Computed values

Q: What does HSE give for Ag2MnTi2S6 [P-31m]?
A: The optical dielectric constant is 11.1, the index of refraction (n) is 3.33, the double refraction is 0.479, the R (below E$_{g}$) is 0.289 and the high-frequency polarizability α$_{∞}$ is 38.7 Å³ per formula unit.